DFT results

(0001) surface of wurtzite CoO bearing 5.7 bridging OH groups per square nanometre, representing cobalt native oxide, reaction O-H* + Ru(EtCp)2 → O-Ru(EtCp)* + EtCpH (Ru(EtCp)2 = bis(ethylcyclopentadienyl)ruthenium) at a full inhibitor layer of aniline (bound by aniline + OH* → C6H6N* + H2O; 3.6 per nm²), A = 1.40 nm², P = 10 Pa by transition-state theory on rev-vdW-DF2//r2SCAN+rVV10 (remark: not checked against measurements; a higher saddle may lie on the way; an unconfirmed saddle; other bonds change too; this method nearly closes the oxide's gap; with estimated vibrations) → log10 of the net rate per site in s⁻¹ at 150 °C, ignoring competing reactions -29.6, log10 of the net rate per site in s⁻¹ at 250 °C, ignoring competing reactions -24.1, log10 of the net rate per site in s⁻¹ at 350 °C, ignoring competing reactions -20.4
amorphous TiO<sub>2</sub> with 4.1×10¹⁴ OH/cm², reaction [C2H3O2]* + MoO2Cl2 → Cl* + [C2H3O2]MoO2Cl* at a full inhibitor layer of acetic acid (bound by AcOH + OH* → C2H3O2* + H2O; 4.1 per nm²), less one molecule per cell,, A = 1.46 nm², P = 10 Pa by transition-state theory on HSE06-D3(BJ)//r2SCAN+rVV10 (remark: not checked against measurements; from a constrained structure, not a true saddle; one patch of a glass that a learned potential made; the product can fall back, so it assumes a further step that takes 1 s; with estimated vibrations) → log10 of the net rate per site in s⁻¹ at 250 °C, ignoring competing reactions -8.2, log10 of the net rate per site in s⁻¹ at 400 °C, ignoring competing reactions -9.5, log10 of the net rate per site in s⁻¹ at 550 °C, ignoring competing reactions -10.3
clean Ru(0001), reaction HfCl4 → HfCl3* + Cl* at a full inhibitor layer of trimethylamine (bound by NMe3 → C3H8N* + ½ H2; 3.2 per nm²), less one molecule per cell,, A = 1.57 nm², P = 10 Pa by transition-state theory on rev-vdW-DF2//r2SCAN+rVV10 (remark: not checked against measurements; the product can fall back, so it assumes a further step that takes 1 s; with estimated vibrations) → log10 of the net rate per site in s⁻¹ at 150 °C, ignoring competing reactions -1.8, log10 of the net rate per site in s⁻¹ at 250 °C, ignoring competing reactions -1.3, log10 of the net rate per site in s⁻¹ at 350 °C, ignoring competing reactions -1.0
amorphous SiO<sub>2</sub> with 4.1×10¹⁴ OH/cm², reaction [C4H9O3P]H* + MoCl5 → [C4H9O3P]MoCl4* + HCl at a full inhibitor layer of butylphosphonic acid (bound by BuPO3H2 + OH* → PC4H10O3* + H2O; 3.4 per nm²), A = 1.45 nm², P = 10 Pa by transition-state theory on optB88-vdW//r2SCAN+rVV10 (remark: not checked against measurements; a chelated product may be lower; an unconfirmed saddle; one patch of a glass that a learned potential made; the slab has a lower form; with estimated vibrations) → log10 of the net rate per site in s⁻¹ at 250 °C, ignoring competing reactions 1.8, log10 of the net rate per site in s⁻¹ at 400 °C, ignoring competing reactions 1.3, log10 of the net rate per site in s⁻¹ at 550 °C, ignoring competing reactions 1.0
clean TiN(100), reaction Mo(PhEt)2 → Mo(PhEt)* + PhEt* (Mo(PhEt)2 = bis(ethylbenzene)molybdenum) at a full inhibitor layer of pyridine (bound by pyridine → C5H4N* + ½ H2; 4.5 per nm²), A = 1.78 nm², P = 10 Pa by transition-state theory on optB88-vdW//r2SCAN+rVV10 (remark: not checked against measurements; a structure isn't fully relaxed; from a constrained structure, not a true saddle; its electronic state is in doubt; the final products' energy is unknown; with estimated vibrations) → log10 of the net rate per site in s⁻¹ at 150 °C, ignoring competing reactions -93.7, log10 of the net rate per site in s⁻¹ at 250 °C, ignoring competing reactions -76.2, log10 of the net rate per site in s⁻¹ at 350 °C, ignoring competing reactions -64.2
bare W(110), reaction MoO2(acac)2 → MoO(acac)2* + O* (MoO2(acac)2 = bis(acetylacetonato)dioxomolybdenum), 1.48 nm² cell, gas at 10 Pa by transition-state theory on r2SCAN+rVV10 (remark: this method missed its lab check on sticking probabilities; a higher saddle may lie on the way; a structure isn't fully relaxed; other bonds change too; the adsorbed molecule has a nearly broken bond; the saddle may be that of another motion; with estimated vibrations) → log10 of the net rate per site in s⁻¹ at 150 °C, ignoring competing reactions 4.2, log10 of the net rate per site in s⁻¹ at 250 °C, ignoring competing reactions 4.1, log10 of the net rate per site in s⁻¹ at 350 °C, ignoring competing reactions 4.1, log10 of the net rate per site in s⁻¹ at 450 °C, ignoring competing reactions 4.0
amorphous Al<sub>2</sub>O<sub>3</sub> with 7.2×10¹⁴ OH/cm², reaction AcOH → OAc* + H* (by O-H scission; AcOH = acetic acid), A = 1.11 nm², P = 10 Pa by transition-state theory on HSE06-D3(BJ)//r2SCAN+rVV10 (remark: r2SCAN+rVV10 missed its lab check on sticking probabilities; includes a surface proton's move; one patch of a glass that a learned potential made; the product can fall back, so it assumes a further step that takes 1 s; the slab has a lower form) → log10 of the net rate per site in s⁻¹ at 150 °C, ignoring competing reactions 0.1, log10 of the net rate per site in s⁻¹ at 250 °C, ignoring competing reactions -0.6, log10 of the net rate per site in s⁻¹ at 350 °C, ignoring competing reactions -2.5, log10 of the net rate per site in s⁻¹ at 450 °C, ignoring competing reactions -4.0
clean Cu(111), reaction HfCp(NMe2)3 → C11H22HfN3* + H* (by C-H scission; HfCp(NMe2)3 = (cyclopentadienyl)tris(dimethylamido)hafnium) at a full inhibitor layer of pyridine (bound by pyridine → C5H4N* + ½ H2; 4.7 per nm²), A = 1.48 nm², P = 10 Pa by transition-state theory on r2SCAN+rVV10 (remark: not checked against measurements; a product has no bond to the surface, and might desorb; assumes that the H is carried off; the inhibitors move aside, over an unknown barrier; with estimated vibrations) → log10 of the net rate per site in s⁻¹ at 150 °C, ignoring competing reactions -25.8, log10 of the net rate per site in s⁻¹ at 250 °C, ignoring competing reactions -21.4, log10 of the net rate per site in s⁻¹ at 350 °C, ignoring competing reactions -18.3
amorphous Si<sub>3</sub>N<sub>4</sub>, surface groups: 4.3 NH<sub>2</sub>/nm² + 4.3 NH/nm², reaction C4H11O3Si* + H* → C4H10 + H2O3Si* at a full inhibitor layer of butyltrihydroxysilane (bound by Si(nBu)(OH)3 + NH2* → SiC4H11O3* + NH3; 3.4 per nm²), lateral cell area: 1.16 nm² by transition-state theory on optB88-vdW//r2SCAN+rVV10 (remark: r2SCAN+rVV10 missed its lab check on layers' densities and losses; its edge-sharing tetrahedra may be unusually reactive; one patch of a glass that a learned potential made; the slab has a lower form) → log10 of the net rate per site in s⁻¹ at 150 °C, ignoring competing reactions -23.7, log10 of the net rate per site in s⁻¹ at 250 °C, ignoring competing reactions -16.9, log10 of the net rate per site in s⁻¹ at 350 °C, ignoring competing reactions -12.2, log10 of the net rate per site in s⁻¹ at 450 °C, ignoring competing reactions -8.8
Cl-passivated Si(100)-2×1 with each dimer atom bonded to one Cl, reaction Cl* + Si2H6 → SiH3* + SiH3Cl, A = 1.18 nm², P = 10 Pa by transition-state theory on optB88-vdW//r2SCAN+rVV10 (remark: r2SCAN+rVV10 missed its lab check on sticking probabilities; a higher saddle may lie on the way; a lower, reacted state exists; the saddle covers only part of the step; with estimated vibrations) → log10 of the net rate per site in s⁻¹ at 150 °C, ignoring competing reactions -23.9, log10 of the net rate per site in s⁻¹ at 250 °C, ignoring competing reactions -19.2, log10 of the net rate per site in s⁻¹ at 350 °C, ignoring competing reactions -16.0, log10 of the net rate per site in s⁻¹ at 450 °C, ignoring competing reactions -13.7
OH-covered Cu<sub>2</sub>O(100) (5.6 bridging OH per nm²), a model for native Cu oxide, reaction O-H* + Ta(NMe2)5 → O-Ta(NMe2)4* + HNMe2 (Ta(NMe2)5 = pentakis(dimethylamido)tantalum), A = 1.43 nm², P = 10 Pa by transition-state theory on rev-vdW-DF2//r2SCAN+rVV10 (remark: this method missed its lab check on sticking probabilities) → log10 of the net rate per site in s⁻¹ at 150 °C, ignoring competing reactions 2.2, log10 of the net rate per site in s⁻¹ at 250 °C, ignoring competing reactions 1.0, log10 of the net rate per site in s⁻¹ at 350 °C, ignoring competing reactions 0.2, log10 of the net rate per site in s⁻¹ at 450 °C, ignoring competing reactions -0.3
bare WC(0001), ending in W, reaction SiMe3(NMe2) → SiMe3* + NMe2* (SiMe3(NMe2) = (dimethylamino)trimethylsilane), A = 0.88 nm², P = 10 Pa by transition-state theory on r2SCAN+rVV10 (remark: this method missed its lab check on sticking probabilities; a higher saddle may lie on the way; a lower, reacted state exists; an unconfirmed saddle; crowded by its periodic images; with estimated vibrations) → log10 of the net rate per site in s⁻¹ at 150 °C, ignoring competing reactions 3.9, log10 of the net rate per site in s⁻¹ at 250 °C, ignoring competing reactions 2.8, log10 of the net rate per site in s⁻¹ at 350 °C, ignoring competing reactions 1.6, log10 of the net rate per site in s⁻¹ at 450 °C, ignoring competing reactions 0.4